Calculated properties

When Na2Lu2S3O [C2] is calculated with PBEsol (remark: doubtful: the cell's symmetry or starting geometry may have kept it from a lower structure), the ΔE_mix vs. I41/amd NaLuO2 and I41/amd NaLuS2 is 120.9 meV atom⁻¹.